formula, space group, case, functional, remark, result, lab value
2H-LiNbS₂, No. 194, at 4 GPa, GW (G0W0@PBE), -, calculated Eg (direct) 1.980 eV, -
MgInSe₂I, No. 10, -, PW91, -, calculated Eg (direct) 0.840 eV, -
NbZrCN, No. 123, at 12 GPa, PBEsol, -, volume 11.0 Å³ per atom, -
In, I4/mmm, -, PET-OMat-S (machine-learned potential), doubtful: it relaxed to a cell whose proportions differ from the given one's by over 8%, C11 43.28 GPa; C12 35.18 GPa; C13 35.21 GPa; C33 43.40 GPa; C44 -0.18 GPa, "C11 = 45.2 GPa (tetragonal, single crystal), C12 = 39.5 GPa (single crystal, 293 K), C13 = 40.5 GPa (single crystal, 293 K), C33 = 44.4 GPa (single crystal, 293 K), C44 = 6.51 GPa (tetragonal, single crystal)"
NbTi₂MoN₄, No. 123, -, PBEsol, -, a 3.028 angstrom; unit cell dimension c 8.536 angstrom; D_calc 7.228 g/cm3; mean nearest-neighbor separation 2.115 angstrom; minimum first-shell coordination distance d_min of Ti 2.083 angstrom; first-shell Ti bond distance (max.) 2.185 angstrom, -
Ba2TiSnO6, Amm2, +2% uniaxial strain along [001], LDA, -, calculated Eg (direct) 2.462 eV, -
NbRu3O8, Cmmm, -, PBE, -, first-shell Ru bond distance (max.) 2.031 angstrom, -
BiGa₂N₃, No. 8, -, PBEsol, -, calculated Eg (direct) 0.752 eV, -
AgPdVF₆, No. 159, -, PBE+U, -, a 5.678 angstrom; unit cell dimension c 9.082 angstrom, -
Pb₂RuNbO₆, No. 87, -, PBE, -, a 5.678 angstrom; unit cell dimension c 8.089 angstrom; D_calc 8.971 g/cm3; mean nearest-neighbor separation 2.146 angstrom, -
Ni2LiAg3H4, Amm2, -, PET-OMat-S (machine-learned potential), -, Voigt–Reuss–Hill shear modulus 25.04 GPa; Hill Young's modulus EH 68.48 GPa, -
TiNbAlC, No. 187, -, PET-MAD-S 1.6 (machine-learned potential), without LO-TO splitting, highest optical phonon frequency at Γ 651 cm^-1, -
Hf2TeSeS2, -, sheet, HSE06@PBE, -, ionization potential (IP) 5.97 eV, -
geikielite (magnesium titanium trioxide), -, -, PBEsol, -, calculated E_gap 3.63 eV, band gap = 3.7 eV (298 K)
H2Sb2ZrO6, P-3m1, -, MS2, -, calculated Eg (direct) 3.589 eV, -
AsP, -, "sheet, -1.5% biaxial strain in its plane", rSCAN, -, ionization potential (IP) 4.55 eV, -